Simulation summary

Crystal & System & Functional & Remark & Result \\
\hline
amorphous In-Ga-Zn oxide (In:Ga:Zn = 1:2:1) & O atom (bonded to 1 In and 2 Ga at 1.85 to 2.14 Å), defect-free, quenched sample 2 & r²SCAN & such values missed their lab check; a learned potential made the glass & ¹⁷O quadrupole coupling C_Q (eQV_zz/h) 5.37 MHz; asymmetry parameter η of the electric field gradient tensor 0.23 \\
amorphous In-Zn oxide (In:Zn = 1:3) & O atom (bonded to 1 In and 3 Zn; 3.42 Å from the defect) at an O vacancy holding one H (charge +1; as H on metal; the missing O was bonded to 1 In and 3 Zn; nearest metals Zn at 2.0 Å, Zn at 2.0 Å, In at 2.4 Å, Zn at 2.4 Å and Zn at 3.2 Å) & r²SCAN & such values missed their lab check; a learned potential made the glass & ¹⁷O quadrupole coupling C_Q (eQV_zz/h) 2.04 MHz; asymmetry parameter η of the electric field gradient tensor 0.25 \\
InGaZnO$_4$ (amorphous, low density, 5.53 g/cm³) & O atom (bonded to 1 In, 1 Ga and 1 Zn; 3.05 Å from the defect) at an O vacancy (charge 0; the missing O was bonded to 1 In, 2 Ga and 1 Zn; nearest metals Zn at 1.5 Å, Ga at 1.7 Å, Ga at 2.3 Å, In at 2.4 Å and Ga at 3.7 Å) & r²SCAN & such values missed their lab check; a learned potential made the glass & ¹⁷O quadrupole coupling C_Q (eQV_zz/h) 4.17 MHz; asymmetry parameter η of the electric field gradient tensor 0.40 \\
amorphous Ga-Zn mixed oxide with a molar Ga-to-Zn ratio of 1:1 & O atom (bonded to 1 Ga and 3 Zn; 2.64 Å from the defect) at an O vacancy holding two H (charge 0; as two H on metals; the missing O was bonded to 2 Ga and 1 Zn; nearest metals Ga at 1.8 Å, Zn at 1.9 Å, Ga at 2.2 Å, Zn at 3.2 Å and Ga at 3.2 Å) & HSE06 on r²SCAN geometries & such values missed their lab check; a learned potential made the glass & ¹⁷O quadrupole coupling C_Q (eQV_zz/h) -3.14 MHz \\